Computed values

When an O atom (bonded to 1 In and 2 Ga; 3.94 Å from the defect) at an O vacancy (charge 0; the missing O was bonded to 1 In, 1 Ga and 1 Zn; nearest metals Ga at 1.5 Å, In at 1.9 Å, Zn at 3.0 Å, Zn at 3.4 Å and Zn at 3.7 Å) in a-InGaZnO₄ (low density, 5.24 g/cc) is calculated with DFT-r2SCAN (remark: not checked against measurements; a learned potential made the glass; with the core hole its sign may differ), the initial-state O 1s core-level shift (CLS) from the mean O binding energy in the defect-free film is 0.01 eV and the initial-state oxygen 1s core-electron binding energy minus that of the same atom without the defect is -0.09 eV.